Calculated properties

Q: What does GGA-PBEsol give for interstitial Ta at the 1/2⟨111⟩ screw dislocation in Ta (Im-3m) (Burgers vector 1/2⟨111⟩, line along ⟨111⟩, one defect per 8.5 Å of line)?
A: The distance of its best site from the core's centre is 3.5 Å and the excess Voronoi volume of its best site in the clean core is 0.9 %.